Computed values

DFT-r2SCAN gives the gadolinium nickel boride Gd3Ni7B2 (P6_3/mmc) a Gd 5d PDOS at EF (states/eV/Gd atom) of 0.41, a Gd 4f PDOS at EF (states/eV/Gd atom) of 0.028, a Ni 3d PDOS at EF (states/eV/Ni atom) of 0.37 and a B 2p PDOS at EF (states/eV/B atom) of 0.25.
DFT-r2SCAN gives the barium palladium nitride Ba6Pd2N (P2_1/c) an electric field gradient (EFG) Vzz at nitrogen nuclei of 0.82 ×10²¹ V/m², an EFG asymmetry parameter η at the N site of 0.91, a N NQCC (absolute value) of 0.404 MHz and a N NQR frequency ν_NQR (highest line) of 0.395 MHz.
r2SCAN+U+rVV10 predicts that the manganese fluoride Mn3F8 (Cc) has an E_VBM − E_VBM(opposite spin) of 2.50 eV and an energy of the other spin channel's band edge above the conduction band minimum of 1.88 eV.
r2SCAN shifted to the HSE06 gap+SOC predicts that the potassium thallium iodide K2TlI3 (Immm) has a direct absorption edge (α = 1 μm⁻¹) of 3.48 eV, a calculated E_onset − Eg of 0.01 eV, a direct absorption edge (α = 10 μm⁻¹) of 3.54 eV, a direct absorption coefficient at 589 nm of 0.00 per μm and an ideal solar cell efficiency for a 0.5 μm thick absorber with direct absorption only of 1.3 %.
DFT-r2SCAN gives the potassium bismuth oxide K5BiO5 (C2) a DOS effective mass md* of the conduction band of 0.55 m_0, an effective conduction band density of states (300 K) of 1e+19 per cm³, a ΔE to next CB of 1.83 eV, an effective mass of a hole (m*h) of 5.0 m_0, a valence-band density-of-states effective mass of 12 m_0 and an effective density of states in the valence band at 300 K of 1e+21 per cm³.
DFT-r2SCAN predicts that MnNi9Si2 (P4/mmm) has a second-order elastic constant C11 of 309 GPa, a second-order elastic constant C12 of 165 GPa, a second-order elastic constant C13 of 179 GPa, a second-order elastic constant C33 of 296 GPa, a second-order elastic constant C44 of 146 GPa and a second-order elastic constant C66 of 141 GPa.
r2SCAN+U gives YBi2FeO6 (R3) a mean Bader effective charge QB of Y of 2.20 e, a mean Bader effective charge QB of Bi of 1.89 e, a mean Bader effective charge QB of Fe of 1.92 e and a mean Bader effective charge QB of O of -1.32 e.
DFT-r2SCAN predicts that ordered Ba0.25Sr0.75Zn2 (P3m1) has a small-sphere absorption in water over the 400–700 nm range of 19 μm²/μm³ and a small-sphere absorption in water over the 700–1350 nm range of 4.9 μm²/μm³.
DFT-r2SCAN predicts that Ba2AuGa3Ge4 (P-4m2) has a product of resistivity and electron mean free path along the least favourable axis of 106 ×10⁻¹⁶ Ω m².
r2SCAN+U+rVV10 predicts that the thallium iron bromide TlFeBr3 (Pnma) has a second-order elastic constant C44 of 15.2 GPa, a second-order elastic constant C55 of 12.8 GPa and a second-order elastic constant C66 of 20.2 GPa.
DFT-r2SCAN predicts that ordered Ba0.2Sr0.8NbO3 (P4/mmm) has a reflectivity (450 nm) of 6 %, a reflectivity (550 nm) of 12 %, a reflectivity (633 nm) of 82 % and a reflectivity (650 nm) of 84 %.
DFT-r2SCAN gives Y4PdSe2S (P2/m) a D(EF) of 0.49 per eV per atom.
DFT-r2SCAN gives Ni9Ga2Ge (P4/mmm) a mean Bader effective charge QB of Ni of -0.13 e, a mean Bader effective charge QB of Ga of 0.46 e and a mean Bader effective charge QB of Ge of 0.22 e.
r2SCAN+rVV10 gives TiTe2 (titanium ditelluride) (P6_3mc) a distance between the nearest titanium and tellurium atoms of 2.76 Å.
r2SCAN+rVV10 predicts that Rb2KVS4 (Pmmn) has an electric field gradient (EFG) Vzz at rubidium nuclei of -2.42 ×10²¹ V/m², an EFG asymmetry parameter η at the Rb site of 0.68, a Rb NQCC (absolute value) of 7.82 MHz, a Rb NQR frequency ν_NQR (highest line) of 4.20 MHz, an electric field gradient (EFG) Vzz at potassium nuclei of -0.90 ×10²¹ V/m² and an EFG asymmetry parameter η at the K site of 0.14.
DFT-r2SCAN gives the Hf-Ru-Rh-Ga compound HfRuRhGa (F-43m) a mean Bader effective charge QB of Hf of 1.68 e, a mean Bader effective charge QB of Ru of -0.95 e, a mean Bader effective charge QB of Rh of -1.05 e and a mean Bader effective charge QB of Ga of 0.31 e.
DFT-r2SCAN gives the V-Fe-Ni compound VFe2Ni9 (P4/mmm) a calculated Eg of 0.00 eV.
r2SCAN+U predicts that the silver nickel aluminum fluoride AgNiAlF6 (P-31c) has an average spin moment ms per Ni site including the moments it induces of 2 μB.
DFT-r2SCAN predicts that the barium cadmium iridium oxide Ba3CdIrO6 (R-3c) has a mean Bader effective charge QB of Ba of 1.54 e, a mean Bader effective charge QB of Cd of 1.16 e, a mean Bader effective charge QB of Ir of 1.63 e and a mean Bader effective charge QB of O of -1.24 e.
r2SCAN+U+rVV10 gives TlCrBrCl2 (P4/mmm) a mean imaginary dielectric constant ε₂ due to interband transitions at wavelengths of 800 to 2500 nm of 3.4.
DFT-r2SCAN predicts that the Zr-Rh-Ir compound ZrRhIr2 (P4/mmm) has an Im ε_inter at ħω = 0.5 eV of 31, an Im ε_inter at ħω = 0.75 eV of 35, an Im ε_inter at ħω = 1 eV of 49, an Im ε_inter at ħω = 1.25 eV of 44, an Im ε_inter at ħω = 1.5 eV of 28 and an Im ε_inter at ħω = 2 eV of 20.
DFT-r2SCAN gives the titanium indium antimonide Ti6InSb (Amm2) a bulk modulus of 114 GPa.
DFT-r2SCAN predicts that NiAl12 (Im-3) has an Im ε_inter at ħω = 3 eV of 14 and an Im ε_inter at ħω = 5 eV of 3.0.
r2SCAN+rVV10 predicts that Zr2Te (C2/m) has a product of resistivity and electron mean free path along the least favourable axis of 60.8 ×10⁻¹⁶ Ω m².
DFT-r2SCAN gives the scandium iridium silicide ScIrSi2 (Pnma) an average Bader volume of Sc of 10.2 Å^3, an average Bader volume of Ir of 22.1 Å^3 and an average Bader volume of Si of 14.3 Å^3.
r2SCAN+rVV10 predicts that the nickel iridium antimonide NiIrSb6 (C2/m) has an average Bader volume of Ni of 14.1 Å^3, an average Bader volume of Ir of 22.6 Å^3 and an average Bader volume of Sb of 26.5 Å^3.
DFT-r2SCAN gives the strontium nickel palladium arsenide Sr2Ni3PdAs4 (P-4m2) a distance between the nearest nickel and arsenic atoms of 2.41 Å, a distance between the nearest palladium and arsenic atoms of 2.53 Å and a distance between the nearest strontium and arsenic atoms of 3.22 Å.
DFT-r2SCAN predicts that Sc3Pt2Ga4 (C2/m) has a N(EF) including spin-orbit coupling of 0.29 per eV per atom.
DFT-r2SCAN predicts that the Y-Ti-Ga compound YTi2Ga4 (I4/mmm) has a bare Drude plasma energy of 2.73 eV, a minimum Drude plasma frequency over polarization directions of 2.50 eV, a lowest plasmon frequency of 15.26 eV, a solar absorptance of an opaque sample of 47 %, a luminous transmittance of a 10 nm thick film of 23 % and a width of the hyperbolic region of 0.00 eV.
DFT-r2SCAN predicts that the La-Mg compound La5Mg2 (C2/m) has a second-order elastic constant C11 of 42.7 GPa, a second-order elastic constant C12 of 17.6 GPa, a second-order elastic constant C13 of 16.7 GPa, a second-order elastic constant C22 of 46.8 GPa, a second-order elastic constant C23 of 23.5 GPa and a second-order elastic constant C33 of 48.9 GPa.
DFT-r2SCAN gives Ba2GeSi2 (C2/m) an average Bader volume of Ba of 29.3 Å^3, an average Bader volume of Ge of 28.5 Å^3 and an average Bader volume of Si of 29.1 Å^3.
DFT-r2SCAN predicts that Na3N (sodium nitride) (Pnma) has a real part of the relative permittivity at 633 nm of 5.9 and a dielectric loss factor ε″ at 633 nm wavelength of 5.4.